We ran BEEF-vdW on rev-vdW-DF2 geometries on an ordered monolayer of the phosphonic acid C18H39O3P (R-PO(OH)2 → RPO3* + H2, R = octadecyl) on clean Ir(111) (1-molecule cell, 5.24 molecules/nm²) (remark: not checked against measurements) and found that its substrate work function before coating is 5.72 eV.
When the gas-phase protolysis Al(C2H5)3 + CH3CH2OH → Al(CH3CH2O)(C2H5)2 + C2H6 is calculated with ωB97M-V//ωB97X-D3(BJ) (remark: this method missed its lab check on activation energies), the H(TS) − H(separated reactants) at 298 K on the singlet (S = 0) surface is -27.4 kJ mol⁻¹.
We ran TASK on r2SCAN geometries on InN:Te (P6_3mc, N_Te = 8.9×10²⁰ cm⁻³, substitutional on 2.78% of the N sublattice) (non-SOC calculation, ordered array of neutral impurities, host at its undoped r2SCAN lattice constants) (remark: not checked against measurements) and found that its number of free electrons donated by each dopant atom is 1.
When the O in-diffusion saddle point for the mixed Co–Si termination of CoSi(100) (the least strongly bound of 10.3 O/nm² adsorbed atoms (8 per cell), the others staying on the surface, on the path between its preferred site in the top 2.15 Å and its preferred site 2.15 to 4.3 Å below the surface) is calculated with rev-vdW-DF2, the maximum host-atom displacement induced by all O atoms in the cell is 0.63 Å and the O-induced host strain energy (supercell total for all O atoms) is 4.36 eV.
When SiH₃Cl* on NbSi₂(101̄2) (Si-terminated) with 5.2 I per nm² pre-adsorbed (surface cell area 1.53 nm²) is calculated with r2SCAN+rVV10//rev-vdW-DF2 (remark: the same calculation in rev-vdW-DF2 missed its lab check on clean surfaces), the Ead (negative = bound) is -0.47 eV.
We ran HSE06 on r2SCAN geometries on an O atom (bonded to 4 Zn; 3.55 Å from the defect) at interstitial H (charge -1; as a hydroxyl; nearest metals Zn at 2.4 Å, Ga at 2.6 Å, Zn at 2.6 Å, Ga at 2.6 Å and Zn at 3.0 Å) in a-Ga-Zn-O (cation ratio Ga:Zn = 1:2) (remark: such values missed their lab check; a learned potential made the glass; metals trap two of the electrons, and in HSE06 such forms are almost never as stable as charge +1) and found that its electric quadrupole coupling constant C_Q of the O-17 nucleus is 1.22 MHz.
When the (Mg_Hf + C_O) complex in monoclinic hafnium oxide (P2₁/c) (charge +1, spin 1/2, on the O site with 3 Hf at a mean 2.08 Å, about C1 symmetry, nucleus: Mg with 6 O at 1.97 to 2.46 Å and 1 C at 2.16 Å, part of the defect, 2.16 Å from the atom with the most spin) is calculated with r2SCAN on HSE06 geometries, the ²⁵Mg quadrupolar coupling constant CQ is 10.8 MHz and the Voronoi spin population of the atom is 0.048 electrons.
We ran binary-encounter-Bethe (BEB) theory on G0W0 levels//ωB97X-D3(BJ) on gaseous TiCl(NH2) (name: amidochlorotitanium) (remark: not checked against measurements) and found that its maximum total electron-impact ionization cross section is 10.9 Å² and its electron kinetic energy at the ionisation cross-section peak (E_peak) is 70 eV.
When the aqueous conversion of [WO2(C7H4O3)(OH)2]²⁻ (distorted octahedral, singlet, ligand bound by 1 carboxyl O and 1 phenolic O) to [WO3(C7H4O3)]²⁻ (trigonal bipyramidal, singlet, ligand bound by 1 carboxyl O and 1 phenolic O) (balanced by liquid water; ligand, in any protonation state: salicylate) is calculated with r2SCAN-D4/SMD//B3LYP-D4 with no outer waters (remark: not checked against measurements), the change in standard Gibbs free energy at 25 °C is 7.3 kJ mol⁻¹.
We ran r2SCAN on ordered Sn-for-In substitution (1 per 8 In sites) in indium phosphide (F4̄3m) (neutral In₇SnP₈ supercell, space group F4̄3m, (111)[112̄] shear, all other stress components relaxed) and found that its strain normal to the shear plane at 42% shear strain is -2.3 %, its strain normal to the shear plane at 45.5% shear strain is -2.9 %, its strain normal to the shear plane at 47.2% shear strain is -3.2 % and its strain normal to the shear plane at 49% shear strain is -3.6 %.
When Arᵢ in c-boron nitride is calculated with r2SCAN (remark: the spin is unsure; a lower state may be missing), the no. of unpaired e⁻ (charge +2) is 0.0, the no. of unpaired e⁻ (charge +1) is 1, the no. of unpaired e⁻ (charge 0) is 0.0, the no. of unpaired e⁻ (charge -2) is 0.0 and the μ_Ar in the PAW sphere at defect charge state q = +1 is -0.02 μ_B.
When an O atom (bonded to 2 Al at 1.74 to 1.79 Å with an angle of 116°; 3.2 Å from the defect's centre; 3.1 Å into the amorphous Al2O3 from the interface at the Si face (0001) of 4H-SiC) at an O vacancy (charge 0; 2.9 Å into the amorphous Al2O3 from the interface at the Si face (0001) of 4H-SiC) in a stack of Al₂O₃/4H-SiC(0001) is calculated with r2SCAN ΔSCF on HSE06 geometries (remark: atoms' shifts narrowly missed their lab check; one small model of the interface), the O 1s BE shift vs. the same atom without the defect is -0.07 eV.